First-principles data

* Zn₃Cd₄Te₇ [Imm2]: rMS-RPBEl calculated largest gap near EF 1.017 eV, calculated E_gap (HOMO-LUMO) 1.017 eV
* HgCdSSe [Pm], Zn on the Cd site (site 1 of 2), 1 in 8: HSE06 calculated largest gap near EF 0.841 eV, calculated E_gap (HOMO-LUMO) 0.841 eV